Calculated properties

PbTa2O6 (#123) was studied in hybrid DFT (HSE06) (remark: without LO-TO splitting), where its ω_max(Γ) equals 894 cm⁻¹.